Compound & Symmetry & System & Method & Remark & Formation energy [eV atom⁻¹] & observed \\
\hline
Cs4Hg2Te3S & Pm & - & PET-MAD-S 1.6 (machine-learned potential) & - & -0.97 & - \\
Ga$_4$Al$_2$SbP$_2$N$_3$ & Pm, monoclinic & - & r2SCAN & doubtful: it includes the strain energy of another functional's geometry & -0.36 & - \\
Li3Ag2F5 & Immm & - & SevenNet-0 (machine-learned potential) & doubtful: it relaxed to a cell whose proportions differ from the given one's by over 8% & -2.04 & - \\
FeCo3 & Fm-3m & - & PBEsol & - & 0.06 & - \\
Pt4Te7S & P3m1 & - & rVV10 & - & -0.34 & - \\
In$_2$CS & R3m, rhombohedral & - & PBE & - & 0.24 & - \\
BaSrCeSnO$_6$ & Pmmm, orthorhombic & - & MACE-MPA-0 (machine-learned potential) & - & -2.80 & - \\
Ti$_2$N$_2$ClBr & R3m, rhombohedral & two-dimensional (2D) nanosheet, 1-layer & LDA & - & -2.00 & - \\
InGa$_3$Al$_2$N$_6$ & P$\bar{4}$m2, tetragonal & - & SevenNet-l3i5 (machine-learned potential) & - & -0.69 & - \\
β-GaSe & P6$_3$/mmc, hexagonal & two-dimensional (2D) nanosheet, 1-layer & LDA & doubtful: it includes the strain energy of another functional's geometry & -0.50 & - \\
BiSbTe$_3$ & Cm, monoclinic & - & PET-OMat-S (machine-learned potential) & doubtful: it includes the strain energy of another functional's geometry & -0.09 & - \\
SnSi3C2Ge2 & P3m1 & - & r2SCAN & - & 0.37 & - \\
Zn2As3I & C2/c & - & LDA & doubtful: it includes the strain energy of another functional's geometry & -0.25 & - \\
HfTiC & R3m, rhombohedral & - & LDA & doubtful: it includes the strain energy of another functional's geometry & -0.68 & - \\
LaBi$_3$Sc$_2$Al$_2$O$_{12}$ & P$\bar{4}$, tetragonal & - & PW91 & doubtful: it includes the strain energy of another functional's geometry & -2.55 & - \\
wurtzite CdTe & P6$_3$mc, hexagonal & - & r2SCAN & doubtful: it includes the strain energy of another functional's geometry & -0.56 & CdTe (F-43m): formation enthalpy = -24.3 kcal/mol, or -0.5269 eV/atom (298 K) \\